DFT results

reaction N2* → 2 N* on η2-CuAl(001) by non-spin-polarized r2SCAN+rVV10//rev-vdW-DF2 (remark: the same calculation in rev-vdW-DF2 missed its lab check; these minima needn't be the lowest) => forward barrier from the local minimum just before the transition state 1.075 eV, reverse barrier from the local minimum just after the transition state 2.247 eV
the reaction CH3CH2CH2C* → CH3CH2CHC* + H* on Rh(100) by non-spin-polarized r2SCAN+rVV10//rev-vdW-DF2 (remark: the same calculation in rev-vdW-DF2 missed its lab check; these minima needn't be the lowest) => forward barrier from the local minimum just before the transition state 0.518 eV, reverse barrier from the local minimum just after the transition state 0.632 eV